Task: estimate the RPA@r2SCAN result for boron nitride (space group Fmm2, orthorhombic).
Answer: E_f -1.30 eV atom⁻¹
Experimentally, BN (phase not stated) has a formation enthalpy of -254.4 kJ/mol (298 K).

Q: What does MACE-MPA-0 (machine-learned potential) give for Ni3PdGa8 (space group Pm-3m)?
A: The E_f is -0.35 eV atom⁻¹.

Task: estimate the r²SCAN result for ordered Cd₀.₈Hg₀.₂S₀.₄Se₀.₆ (space group R3m, rhombohedral).
Answer: E_f -0.68 eV atom⁻¹

Q: What does BEEF-vdW give for SnTl₂CaSe₄ (space group I4̄2m, tetragonal)?
A: The E_f is -0.81 eV atom⁻¹.

Task: estimate the rMS-RPBEl result for Pd2Ga3 (space group P-3m1).
Answer: E_f -0.59 eV atom⁻¹

Q: What does HSE give for LaAuAlSi2 (space group I4mm)?
A: The E_f is -0.56 eV atom⁻¹.

Task: estimate the GGA-PBEsol result for V₃Ti₃C₅N (space group P4/mmm, tetragonal).
Answer: E_f -0.85 eV atom⁻¹

Task: estimate the MACE-MPA-0 (machine-learned potential) result for CdLuAlSe3Te (space group P1).
Answer: E_f -0.93 eV atom⁻¹

Task: estimate the MS0 result for GaAg₂SrGe (space group I4mm, tetragonal).
Answer: E_f -0.41 eV atom⁻¹

Task: estimate the rVV10 result for Nb₂TaS₂Se₄ (space group P3m1, trigonal).
Answer: E_f -0.88 eV atom⁻¹

Task: estimate the optB88-vdW result for Rh₉NbTa₂ (space group P3̄m1, trigonal) (remark: doubtful: it includes the strain energy of another functional's geometry).
Answer: E_f -0.57 eV atom⁻¹

Q: What does GGA-PBEsol give for Zn₂Ba₃ (space group P3̄m1, trigonal)?
A: The E_f is -0.06 eV atom⁻¹.